Simulation summary

Calculations on K1 Rb1 S1 (space group Pnma) with HSE06 hybrid DFT yield a computed Eg^dir of 3.29 eV. Calculations on AcPdSb (space group F-43m) with r2SCAN+rVV10 yield a width of the energy window containing the central 80% of the filled palladium d-orbital weight of 2.15 eV. With r2SCAN+rVV10, we obtain for Ag3 Au2 In5 Se10 (space group P1) a G of 11 GPa and an E-modulus of 31 GPa. Calculations on Cl2 Nb1 S2 (space group C2/m) with HSE06+D3 yield a formation energy from the elements of -1.20 eV/atom.